Within SevenNet-0 (machine-learned potential), Na3Ag2AuF6 (C2/m) (+1.6% biaxial strain in the (001) plane, other dimensions held) is found to have an E(ε) − E(0) of 1.175 meV/atom and an avg. in-plane stress (+ = tension) of 0.690 GPa.

Within DFT-PBEsol, Mn₂CoGa (F4̄3m, no. 216) ((001) in-plane biaxial strain of +1.2%) (remark: doubtful) is found to have a volume of 11.5 Å³/atom.

Within TASK, Mg₅STe₄ (I4̄m2, no. 119) is found to have an electron band mass of 0.46 m0.

Within MACE-MPA-0 (machine-learned potential), TaZrMo4 (F-43m) is found to have a compression modulus of 204 GPa.

Within DFT-PBEsol, HgCaC₄N₄S₄ (I4̄, no. 82) is found to have a formation enthalpy of -0.07 eV/atom.

Within r²SCAN+SOC, PbGe₇ (P4̄m2, no. 115) is found to have a formation enthalpy of 0.10 eV/atom.

WNi₂Pd₂ (Cm, no. 8) was studied in DFT-r2SCAN, where its volume equals 13.2 Å³/atom.

CsCl-type PdIn (uniaxially strained by +0.8% along [110]) was studied in DFT-PBEsol, where its lowest optical-branch frequency at the BZ center (negative for an imaginary mode) equals 141.5 1/cm.

Within r²SCAN+D3(BJ), AuSbS₂ (Cm, no. 8) is found to have a formation enthalpy of -0.03 eV/atom.

Within DFT-HSE06, Zn₂Hg₂SeTe₃ (P3m1, no. 156) is found to have a calculated smallest direct gap of 0.377 eV.

Ru₂Al₃ (I4/mmm, no. 139) was studied in DFT-PBEsol, where its resistivity ρ at 300 K equals 8.9 micro-ohm cm.

Co₂WSi₃ (P4̄m2, no. 115) was studied in PET-OMat-S (machine-learned potential), where its Voigt–Reuss–Hill shear modulus equals 83.85 GPa, its aggregate Young's modulus Y (VRH) equals 220.6 GPa, its stiffness matrix element C11 equals 318.4 GPa, its stiffness matrix element C12 equals 118.8 GPa, its stiffness matrix element C13 equals 151.0 GPa and its stiffness matrix element C33 equals 313.1 GPa.